Calculations on beta-PbF2 with PBE yield a Pb s-orbital contribution to the top of the valence band of 30 %.